Carbon replacing nitrogen next to magnesium replacing boron in hexagonal BN (at the measured lattice, charge +1, spin 1/2, about Cs symmetry, nucleus: B with 3 N at 1.44 Å, 1.44 Å from the atom with the most spin, mean of 2 alike) was studied in r2SCAN on HSE06 geometries, where its quadrupole coupling eQVzz/h of ¹¹B equals 3.74 MHz and its net spin on the atom (in its Voronoi cell) equals 0.003 electrons.